crystal; symmetry; case; theory; remark; result
clean C54 TiSi2(001) surface; -; "surface Si atom (bonded to Si and 4 Ti, and to Ti of the adsorbate; 0.2 Å below the adsorbate-free surface's top heavy atom; one of 2 alike) beside reacted TiCl4 (split into Cl3Ti (on Si and Ti) and Cl (on Ti)), adsorbate coverage of 0.64 per nm²"; PBEsol ΔSCF on r²SCAN+rVV10 geometries; "its lab check passed, but had no case like this; the thin slab distorts; the surface is metastable, as it has a lower form; other products may be lower"; "core-level Si 2p3/2 binding energy (from the Fermi level, calibrated to one measured line) 99.07 eV; core-level Si 2p3/2 binding-energy shift (relative to the substrate's own line) -0.09 eV"
bare amorphous InGaZnO4; -; "C atom (in a molecule with no bond to the surface; bonded to H and 3 F) of intact adsorbed CHF3, coverage 0.86 per nm²"; r²SCAN on r²SCAN+rVV10 geometries; "one small patch, and a learned potential made the glass; less sure, as electrons probably drifted into a level that the hole pulls down"; "Bader charge of C (with the core hole, counting its charge) 0.85 e; adsorbate's gain of Bader electrons with the core hole (which overstates the charge transfer) 0.14"
Cl⁻ + Si(CF3)⁺ (rearranged) ion-pair channel of gas-phase Si(CF3)Cl under electron impact; -; -; r²SCAN-D4//ωB97X-D3(BJ); not checked against measurements; thermochemical threshold energy at 0 K 7.65 eV
gas-phase reaction Ga(NMe2)(OH)2 → Ga(OH)2 + NMe2; -; -; PBE0-D3(BJ); -; "Ga-N distance to the leaving ligand in the reactant 1.795 Å; total Wiberg-Mayer bond order to the leaving ligand 0.93; relaxed force constant of the bond that breaks 399 N/m; Bader charge on the leaving ligand in the reactant -0.51 e; electronic dissociation energy to unrelaxed fragments 307 kJ/mol"
L12 Pd3Sn; Pm-3m; r2SCAN structure; r2SCAN meta-GGA; -; "ballistic conductance per area (across the (001) plane) 0.162 ×10¹⁵ S/m²; ballistic conductance per area (across the (110) plane) 0.166 ×10¹⁵ S/m²; ballistic conductance per area (across the (111) plane) 0.160 ×10¹⁵ S/m²"
zinc-blende AlAs; F-43m; Si on Al's site, in its lowest form at each charge; DD-r²SCAN; not checked against measurements; "relaxation volume (charge +1, Fermi level at the valence band top) -4.3 Å³; relaxation volume (charge +1, Fermi level at the conduction band bottom) -7.2 Å³; slope of the formation energy with tensile biaxial strain in the (001) plane (charge +1, Fermi level at the valence band top) 22 meV/%; slope of the formation energy with tensile strain under uniaxial stress along [110] (charge +1, Fermi level at the valence band top) 11 meV/%"
MeSH adsorbed on α-cristobalite SiO2(101) with 4.9 single silanols per nm²; -; molecularly adsorbed at 0.61 per nm²; r²SCAN+rVV10; -; "net Bader charge on the adsorbate 0.05 e; vacuum level shift on adsorption -0.02 eV"
C-type Y2O3; -; Vac_Y–Vac_O, lowest-energy structure taken separately for each charge; r2SCAN meta-GGA; "the supercell may bias an open shell's anisotropy; not checked against measurements"; "slope of the formation energy with tensile biaxial strain in the (001) plane (charge -2, Fermi level at the valence band top, minimum over orientations) -103 meV/%; slope of the formation energy with tensile biaxial strain in the (001) plane (charge -2, Fermi level at the valence band top, maximum over orientations) -70 meV/%; slope of the formation energy with tensile strain under uniaxial stress along [110] (charge -2, Fermi level at the valence band top, minimum over orientations) -79 meV/%; slope of the formation energy with tensile strain under uniaxial stress along [110] (charge -2, Fermi level at the valence band top, maximum over orientations) 9 meV/%"